r2SCAN (VASP) gives C in an interstitial site at the coherent twin boundary with (111) twin plane in Ag in Fm-3m, cubic (with respect to its lowest-energy site in the bulk) (remark: not checked against measurements) a site energy at 0.0 Å from the fault center with 3 Ag neighbors of 0.609 eV, a site energy at 1.2 Å from the fault center with 6 Ag neighbors of -0.091 eV and a site energy at 3.6 Å from the fault center with 6 Ag neighbors of 0.000 eV. LDA on rescaled PBEsol geometries gives the solute Co on the (111) surface of Pt in Fm-3m (unreconstructed, with the B step (close-packed, with a triangular microfacet), on the vicinal (332) surface with terraces 12.8 Å wide, one Co per 8.3 Å of step, relative to Co in place of a top-layer Pt atom in the terrace's middle) (remark: not checked against measurements) a site energy for substitution of a step-edge Pt atom of -0.08 eV, a site energy for substitution of a top-layer Pt atom at the foot of the step of 0.04 eV, an energy of the adatom site at the step, with the extra Pt atom at its bulk chemical potential of 0.36 eV and an energy of the terrace adatom site, with the extra Pt atom at its bulk chemical potential of 1.14 eV. r2SCAN (VASP) gives interstitial Na at the intrinsic stacking fault on (111) in AlSb in F-43m (charge +1, relative to its lowest site in the bulk on the polar fault's lower-energy side) (remark: not checked against measurements; uncertain by about 0.005 eV from the potential step across the fault) a site energy at 1.7 Å from the fault center toward the cation face, next to 3 Al and 3 Sb of -0.306 eV, a site energy at 4.9 Å from the fault center toward the cation face, next to 4 Al and 6 Sb of -0.013 eV, a site energy at 4.9 Å from the fault center toward the anion face, next to 4 Sb of 0.170 eV, an E_site (5.8 Å from the fault midplane toward the anion face, neighbors: 4 Al + 6 Sb) of -0.004 eV, a site energy at 12.1 Å from the fault center toward the cation face, next to 4 Al and 6 Sb of 0.000 eV and a site energy at 12.1 Å from the fault center toward the anion face, next to 4 Sb of 0.181 eV. PBEsol on rescaled r2SCAN geometries (VASP) gives substitutional O solute on the Se site at the (0001) deformation fault (I2) in CdSe in P63mc, hexagonal (q = 0, with respect to the same defect in the bulk) (remark: not checked against measurements) a site energy at 0.4 Å from the fault center toward the anion face (cubic stacking) of 0.022 eV, a site energy at 3.1 Å from the fault center toward the cation face (cubic stacking) of 0.022 eV and a relative energy of the site in a hexagonally stacked layer 4.0 Å from the fault centre towards the anion-terminated face of -0.003 eV.